DFT results

| Compound | Symmetry | Case | Theory | Remark | Result |
|---|---|---|---|---|---|
| PbSi7C3Ge5 | R3m | at 12 GPa | GFN1-xTB (tight binding) | - | density of states N(E) averaged over approximately E$_F$ ± 0.4 eV 0.115 states/eV per atom |
| Ca$_4$Cu$_8$GaGeAs$_6$ | I$\bar{4}$2m | - | DFT-r2SCAN | doubtful | density of states N(E) averaged over approximately E$_F$ ± 0.4 eV 0.295 states/eV per atom |
| Nb3Mn5Co3Zn | P3m1 | - | DFT-r2SCAN | doubtful | density of states N(E) averaged over approximately E$_F$ ± 0.4 eV 0.984 states/eV per atom; spin polarization near the Fermi level -4.59 %; Voigt–Reuss–Hill shear modulus 56.82 GPa; aggregate Young's modulus Y (VRH) 147.0 GPa; c$_{11}$ 208.6 GPa; c$_{12}$ 73.61 GPa |
| V$_3$WSi$_2$C$_6$ | P3m1 | P3m1 order with 8% unlike pairs | DFT-PBEsol | doubtful: the average over energy may be far from the value at the Fermi level itself, and can even change the other way | density of states N(E) averaged over approximately E$_F$ ± 0.4 eV 0.547 states/eV per atom |
| MnRu2Li | R-3m | at 6 GPa | DFT-r2SCAN | - | density of states N(E) averaged over approximately E$_F$ ± 0.4 eV 0.916 states/eV per atom; largest atomic spin magnetic moment 2.225 μ_B |
| PtPd3Fe4 | I4/mmm | spins ferromagnetic | PBEsol+SOC | - | density of states N(E) averaged over approximately E$_F$ ± 0.4 eV 0.751 states/eV per atom; largest atomic spin magnetic moment 2.863 μ_B; maximum on-site orbital magnetic moment (absolute value) 0.075 μ_B |
| L10 NiMn | P4/mmm | on the lattice of RuMn | DFT (LDA) | - | density of states N(E) averaged over approximately E$_F$ ± 0.4 eV 1.166 states/eV per atom; largest atomic spin magnetic moment 2.761 μ_B |
| Ru$_6$Al$_4$CuNi | P3m1 | - | DFT-r2SCAN | - | density of states N(E) averaged over approximately E$_F$ ± 0.4 eV 0.689 states/eV per atom |